Task: estimate the DFT (r2SCAN) result for La3Mg4Sb5O21 (C2).
Answer: mass density 5.81 g/cm³, signed distance to the hull of all other phases (positive above) 48 meV per atom and cohesion energy 5.19 eV atom⁻¹

Q: What does hybrid DFT (HSE06) give for Ba2LuO3(O2) (P21/c)?
A: The theoretical energy band gap is 2.5 eV.

Task: estimate the DFT (r2SCAN) result for monoclinic BiNiO2F (Cc).
Answer: maximum altermagnetic spin splitting 0.37 eV, mean altermagnetic band splitting 0.050 eV and stabilization energy of the best altermagnetic state over the best non-altermagnetic state 20.2 meV per magnetic atom

Q: What does DFT (r2SCAN) give for tetragonal La2ScNiPt2C4 (P4/mmm) (remark: the magnetic order is undecided)?
A: The magnetic moment per atom is 0.1 μ_B/atom.